First-principles data

amorphous InGaZnO4 of low density (4.75 g/cm³), Zn atom (bonded to 4 O; 3.59 Å from the defect) at interstitial H (charge -1; as H on metal; nearest metals In at 1.7 Å, In at 3.0 Å, Ga at 3.2 Å, In at 3.3 Å and Zn at 3.6 Å) | HSE06 on r2SCAN geometries (remark: such values missed their lab check; a learned potential made the glass; usually not the lowest form at this charge) | ⁶⁷Zn quadrupole coupling constant (C_Q): -17.3 MHz
indium zinc oxide (amorphous, 1 In per 1 Zn), Zn atom (bonded to 5 O; 3.93 Å from the defect) at an O vacancy (charge +2; the missing O was bonded to 1 In and 3 Zn; nearest metals Zn at 1.9 Å, In at 2.1 Å, Zn at 2.2 Å, Zn at 3.1 Å and Zn at 3.2 Å) | r²SCAN (remark: such values missed their lab check; a learned potential made the glass) | ⁶⁷Zn quadrupole coupling constant (C_Q): 21.2 MHz | electric-field-gradient (EFG) asymmetry η: 0.55
In-Ga-Zn oxide (amorphous, 5:1:6 metal atomic ratio), Zn atom (bonded to 4 O and 1 H; to 4 O without the defect; 1.71 Å from the defect) at interstitial H (charge -1; as H on metal; nearest metals Zn at 1.6 Å, Zn at 1.7 Å, In at 2.7 Å, In at 3.4 Å and Ga at 3.6 Å) | HSE06 on r2SCAN geometries (remark: such values missed their lab check; a learned potential made the glass; usually not the lowest form at this charge; includes a lasting rearrangement of the glass) | ⁶⁷Zn quadrupole coupling constant (C_Q): 15.8 MHz
indium zinc oxide (amorphous, 1 In per 2 Zn), Zn atom (neighbours O at 1.91, 1.91 and 1.95 Å; H at 1.83 Å; nearest metal In at 3.00 Å; 1.83 Å from the defect) at an O vacancy holding one H (charge +1; as H on metal; the missing O was bonded to 2 In and 2 Zn; nearest metals Zn at 1.9 Å, In at 2.1 Å, In at 2.3 Å, Zn at 2.9 Å and Zn at 3.5 Å) | LAK on r2SCAN geometries (remark: such values missed their lab check; a learned potential made the glass) | ⁶⁷Zn quadrupole coupling constant (C_Q): 27.8 MHz | electric-field-gradient (EFG) asymmetry η: 0.53
In-Ga-Zn oxide (amorphous, 1:1:2 metal atomic ratio), Zn atom (bonded to 4 O; 2.85 Å from the defect) at interstitial H (charge +1; as a hydroxyl; nearest metals Ga at 2.3 Å, Zn at 2.4 Å, Ga at 2.7 Å, Zn at 2.9 Å and Ga at 3.6 Å) | HSE06 on r2SCAN geometries (remark: such values missed their lab check; a learned potential made the glass) | ⁶⁷Zn quadrupole coupling constant (C_Q): 24.1 MHz
In-Ga-Zn oxide (amorphous, 4:2:3 metal atomic ratio), Zn atom (bonded to 4 O; 3.51 Å from the defect) at interstitial H (charge -1; as a hydroxyl; nearest metals Ga at 2.3 Å, Zn at 2.5 Å, Zn at 2.5 Å, Zn at 2.5 Å and Ga at 2.6 Å) | HSE06 on r2SCAN geometries (remark: such values missed their lab check; a learned potential made the glass; it may ionize in a larger cell; metals trap two of the electrons, and in HSE06 such forms are almost never as stable as charge +1) | ⁶⁷Zn quadrupole coupling constant (C_Q): -28.4 MHz
In-Ga-Zn oxide (amorphous, 2:1:1 metal atomic ratio), Zn atom (bonded to 4 O; 3.86 Å from the defect) at an O vacancy holding one H (charge +1; as H on metal; the missing O was bonded to 1 Ga and 2 Zn; nearest metals Ga at 1.9 Å, Zn at 2.0 Å, Zn at 2.8 Å, Zn at 3.0 Å and Zn at 3.3 Å) | r²SCAN (remark: such values missed their lab check; a learned potential made the glass) | ⁶⁷Zn quadrupole coupling constant (C_Q): 25.0 MHz | electric-field-gradient (EFG) asymmetry η: 0.74
In-Ga-Zn oxide (amorphous, 3:1:2 metal atomic ratio), Zn atom (bonded to 4 O; 3.16 Å from the defect) at interstitial H (charge +1; as a hydroxyl; nearest metals Zn at 2.4 Å, In at 2.5 Å, Ga at 2.6 Å, Ga at 2.9 Å and In at 2.9 Å) | HSE06 on r2SCAN geometries (remark: such values missed their lab check; a learned potential made the glass; includes a lasting rearrangement of the glass) | ⁶⁷Zn quadrupole coupling constant (C_Q): -21.1 MHz
In-Ga-Zn oxide (amorphous, 1:1:4 metal atomic ratio), Zn atom (bonded to 5 O; to 4 O without the defect; 3.38 Å from the defect) at interstitial H (charge -1; as a hydroxyl; nearest metals Zn at 2.2 Å, Zn at 2.3 Å, In at 2.5 Å, Zn at 2.7 Å and Zn at 2.9 Å) | r²SCAN (remark: such values missed their lab check; a learned potential made the glass; metals trap two of the electrons, and in HSE06 such forms are almost never as stable as charge +1; includes a lasting rearrangement of the glass) | ⁶⁷Zn quadrupole coupling constant (C_Q): -12.2 MHz | electric-field-gradient (EFG) asymmetry η: 0.86
amorphous Ga-Zn oxide (Ga:Zn = 1:2), Zn atom (bonded to 4 O; 3.47 Å from the defect) at interstitial H (charge +1; as a hydroxyl; nearest metals Zn at 2.5 Å, Zn at 2.5 Å, Zn at 2.7 Å, Zn at 2.9 Å and Zn at 3.2 Å) | LAK on r2SCAN geometries (remark: such values missed their lab check; a learned potential made the glass; includes a lasting rearrangement of the glass; the sign means little, as η is near 1) | ⁶⁷Zn quadrupole coupling constant (C_Q): -15.2 MHz
In-Ga-Zn oxide (amorphous, 1:3:6 metal atomic ratio), Zn atom (bonded to 4 O and 1 H; to 4 O without the defect; 2.08 Å from the defect) at interstitial H (charge -1; as H on metal; nearest metals Ga at 1.6 Å, Zn at 2.1 Å, In at 2.7 Å, Zn at 3.2 Å and Ga at 3.3 Å) | r²SCAN (remark: such values missed their lab check; a learned potential made the glass; usually not the lowest form at this charge; includes a lasting rearrangement of the glass) | ⁶⁷Zn quadrupole coupling constant (C_Q): -23.2 MHz | electric-field-gradient (EFG) asymmetry η: 0.58
indium zinc oxide (amorphous, 2 In per 1 Zn), Zn atom (bonded to 4 O; 3.87 Å from the defect) at an O vacancy (charge 0; the missing O was bonded to 2 In and 2 Zn; nearest metals In at 1.7 Å, Zn at 2.2 Å, In at 2.4 Å, Zn at 2.6 Å and Zn at 3.3 Å) | r²SCAN (remark: such values missed their lab check; a learned potential made the glass) | ⁶⁷Zn quadrupole coupling constant (C_Q): 21.9 MHz | electric-field-gradient (EFG) asymmetry η: 0.89
gallium zinc oxide (amorphous, 2 Ga per 1 Zn), Zn atom (bonded to 4 O; 3.61 Å from the defect) at an O vacancy holding one H (charge +1; as H on metal; the missing O was bonded to 3 Ga; nearest metals Ga at 1.9 Å, Ga at 2.4 Å, Ga at 2.6 Å, Ga at 3.0 Å and Zn at 3.3 Å) | LAK on r2SCAN geometries (remark: such values missed their lab check; a learned potential made the glass; includes a lasting rearrangement of the glass) | ⁶⁷Zn quadrupole coupling constant (C_Q): -34.2 MHz
gallium zinc oxide (amorphous, 1 Ga per 5 Zn), Zn atom (bonded to 4 O; to 3 O without the defect; 3.24 Å from the defect) at an O vacancy holding one H (charge +1; as H on metal; the missing O was bonded to 4 Zn; nearest metals Zn at 1.7 Å, Zn at 2.1 Å, Zn at 2.8 Å, Zn at 3.2 Å and Zn at 3.6 Å) | LAK on r2SCAN geometries (remark: such values missed their lab check; a learned potential made the glass; includes a lasting rearrangement of the glass) | ⁶⁷Zn quadrupole coupling constant (C_Q): -33.3 MHz
indium zinc oxide (amorphous, 1 In per 5 Zn), Zn atom (bonded to 4 O; to 5 O without the defect; 2.12 Å from the defect) at an O vacancy (charge 0; the missing O was bonded to 1 In and 3 Zn; nearest metals Zn at 1.7 Å, Zn at 1.8 Å, Zn at 2.1 Å, In at 2.2 Å and Zn at 2.9 Å) | r²SCAN (remark: such values missed their lab check; a learned potential made the glass; it may ionize in a larger cell) | ⁶⁷Zn quadrupole coupling constant (C_Q): 27.2 MHz | electric-field-gradient (EFG) asymmetry η: 0.43
amorphous In-Ga-Zn oxide (In:Ga:Zn = 1:2:1), Zn atom (bonded to 4 O; 2.46 Å from the defect) at interstitial H (charge -1; as a hydroxyl; nearest metals Zn at 2.5 Å, Zn at 2.5 Å, Zn at 2.5 Å, Ga at 3.2 Å and Ga at 3.2 Å) | HSE06 on r2SCAN geometries (remark: such values missed their lab check; a learned potential made the glass; metals trap two of the electrons, and in HSE06 such forms are almost never as stable as charge +1; includes a lasting rearrangement of the glass) | ⁶⁷Zn quadrupole coupling constant (C_Q): 26.2 MHz
amorphous In-Zn oxide (In:Zn = 1:3), Zn atom (bonded to 4 O; 3.11 Å from the defect) at an O vacancy holding two H (charge 0; as two H on metals; the missing O was bonded to 1 In and 3 Zn; nearest metals Zn at 2.1 Å, Zn at 2.1 Å, Zn at 2.3 Å, In at 2.3 Å and Zn at 3.2 Å) | HSE06 on r2SCAN geometries (remark: such values missed their lab check; a learned potential made the glass) | ⁶⁷Zn quadrupole coupling constant (C_Q): 40.4 MHz
In-Ga-Zn oxide (amorphous, 2:1:2 metal atomic ratio), Zn atom (bonded to 4 O; 3.50 Å from the defect) at an O vacancy holding one H (charge +1; as H on metal; the missing O was bonded to 2 In and 2 Zn; nearest metals Zn at 1.8 Å, Zn at 1.9 Å, In at 2.2 Å, In at 2.6 Å and Ga at 3.4 Å) | r²SCAN (remark: such values missed their lab check; a learned potential made the glass) | ⁶⁷Zn quadrupole coupling constant (C_Q): 17.0 MHz | electric-field-gradient (EFG) asymmetry η: 0.63
In-Ga-Zn oxide (amorphous, 1:3:2 metal atomic ratio), Zn atom (bonded to 4 O at 1.93 to 2.04 Å), melt-quench model no. 1, without defects | HSE06 on r2SCAN geometries (remark: such values missed their lab check; a learned potential made the glass) | ⁶⁷Zn quadrupole coupling constant (C_Q): 32.1 MHz
In-Ga-Zn oxide (amorphous, 2:1:3 metal atomic ratio), Zn atom (bonded to 5 O at 1.94 to 2.25 Å), melt-quench model no. 2, without defects | HSE06 on r2SCAN geometries (remark: such values missed their lab check; a learned potential made the glass) | ⁶⁷Zn quadrupole coupling constant (C_Q): -26.1 MHz
amorphous In-Zn oxide (In:Zn = 5:1), Zn atom (bonded to 4 O; 2.37 Å from the defect) at interstitial H (charge -1; as a hydroxyl; nearest metals Zn at 2.4 Å, Zn at 2.5 Å, In at 2.7 Å, In at 2.7 Å and In at 3.5 Å) | HSE06 on r2SCAN geometries (remark: such values missed their lab check; a learned potential made the glass; it may ionize in a larger cell; metals trap two of the electrons, and in HSE06 such forms are almost never as stable as charge +1; includes a lasting rearrangement of the glass) | ⁶⁷Zn quadrupole coupling constant (C_Q): -15.6 MHz
In-Ga-Zn oxide (amorphous, 3:1:1 metal atomic ratio), Zn atom (bonded to 4 O at 1.91 to 2.03 Å) (the higher in coupling of 2 such), melt-quench model no. 1, without defects | r²SCAN (remark: such values missed their lab check; a learned potential made the glass; the sign means little, as η is near 1) | ⁶⁷Zn quadrupole coupling constant (C_Q): -15.4 MHz | electric-field-gradient (EFG) asymmetry η: 0.98